Computed values

At the LDA (VWN) level, Rb2CaSnCl5Br (Amm2) (remark: doubtful: it includes the strain energy of another functional's geometry) shows a ΔH_mix relative to Rb2Ca2Cl5Br (Cmmm) and Rb2Sn2Cl5Br (Cmmm) of 14.04 meV/atom.